Within r²SCAN, Si₂B₁₁P(010) [Cm, #8] is found to have a surface energy of 3.10 J/m². Within r2SCAN+U+rVV10, V2O5 [P21/m] is found to have a shear modulus of 29 GPa and a Young's modulus of 75 GPa. Within HSE, ZrSnO₄ [Cmmm, #65] is found to have a calculated band gap of 3.89 eV. K₃MnCrO₈ [R3m, #160] was studied in r2SCAN+rVV10, where its density equals 2.99 g/cm³, its energy above competing phases equals 9 meV/atom and its cohesive energy equals 4.42 eV/atom. Within r²SCAN, Ti3CrRu8GaGe3 [Pm-3m] is found to have a largest atomic moment of 2.36 μB, a magnetisation of 0.00 T, a size of the spin polarisation at Fermi level of 0.00 % and a lead of parallel spins over the best other order of -21 meV per magnetic atom. Within r²SCAN, CuZn₃O₃ [Pmm2, #25] is found to have a density of 6.19 g/cm³, an energy above competing phases of 47 meV/atom, a cohesive energy of 3.76 eV/atom and a states at Fermi level of 0.06 per eV per atom. Within r²SCAN, InGeSi [I4/mmm] is found to have a calculated band gap of 0.00 eV. FeSeF7 [C2] was studied in r2SCAN+U+rVV10, where its density equals 3.51 g/cm³ and its energy above competing phases equals 10 meV/atom. Li₃YMn₂Zr₂N₆ [P3m1, #156] was studied in r²SCAN, where its shear modulus equals 83 GPa and its Young's modulus equals 209 GPa. LaCuSiTe₄ [Cc, #9] was studied in r2SCAN+rVV10, where its magnetic moment equals 0.00 μB per atom. LiAgFe₂S₄ [Pc, #7] was studied in r²SCAN, where its bulk modulus equals 52 GPa. Within r2SCANh, Ca₂Ga₂O₅ [Ima2, #46] is found to have a volume of 12.0 Å³ per atom.